DFT results

1. a-InGaZnO$_4$ (cooling rate 270 K/ps), O atom (bonded to 1 In and 2 Zn at 1.93 to 2.17 Å), melt-quench model no. 4, without defects: LAK on r²SCAN geometries (remark: such values missed their lab check; a learned potential made the glass) ¹⁷O quadrupolar coupling constant C_Q -3.15 MHz